Calculations on MgZnS2 (Pmc21, orthorhombic) (-3.6% [010] uniaxial strain) with HSE06+BSE yield a BSE refractive index at 589 nm of 2.403. Calculations on Hf3ZrO8 (Amm2) (+3% biaxial strain in the (001) plane, other dimensions held) with G0W0+BSE yield a BSE refractive index at 589 nm of 2.217. Calculations on InSiGe2C3N (Pm) with HSE06+BSE yield a BSE refractive index at 589 nm of 2.810. Calculations on BaAl2GeO6 (R-3, rhombohedral) with HSE06+BSE yield a BSE refractive index at 589 nm of 1.837. Calculations on Al6Se5S (P3m1, trigonal) (P = 0.5 GPa) with HSE06+BSE yield a BSE refractive index at 589 nm of 2.871. Calculations on Si3GeC4 (Amm2, orthorhombic) with HSE06+BSE yield a BSE refractive index at 589 nm of 2.728. Experimentally, unstrained Li3N (P6/mmm) has a refractive index of 2.12 (at 589 nm, only one index listed). Calculations on beta-Li3N (applied [11-20]–[1-100] shear of +3%) with HSE06+BSE yield a BSE refractive index at 589 nm of 2.578. Calculations on YLuAl2O6 (P-3m1, trigonal) (constrained to the YLuSc2O6 lattice) with HSE06+BSE yield a BSE refractive index at 589 nm of 1.965.